compound & space group & method & volume [Å^3/atom] \\
\hline
GdLa2Mg3PtRh2 & Amm2 & r2SCAN & 22.2 \\